Computed values

* diamond cubic Si in No. 227, niobium in an interstitial position (Nb_i), charge +1, spin 1, about C3v symmetry, nucleus: Si with 4 Si at 2.33 to 2.46 Å and 1 Nb at 2.44 Å, 2.44 Å from the atom with the most spin: PBEsol on HSE06 geometries (remark: sensitive to the k-mesh; rough, as it's sensitive to the k-mesh; the isotropic part lacks core polarization) Fermi-contact hyperfine coupling a for silicon-29 4.34 MHz, axial spin-dipolar term b of the ²⁹Si A-tensor (A∥ = a_iso + 2b) 0.45 MHz